NpInCsCl6 [P312] was studied in r²SCAN+U, where its unsigned quadrupole coupling constant (QCC) of In equals 37.0 MHz, its highest In NQR frequency equals 6.17 MHz, its principal component of the electric field gradient at the chlorine site equals 4.63 ×10²¹ V/m², its (Vxx − Vyy)/Vzz at the Cl site equals 0.66, its unsigned quadrupole coupling constant (QCC) of Cl equals 9.14 MHz and its highest Cl NQR frequency equals 4.89 MHz.
SnZnSbAs [I212121] was studied in r²SCAN+rVV10, where its formation enthalpy equals -0.14 eV per atom.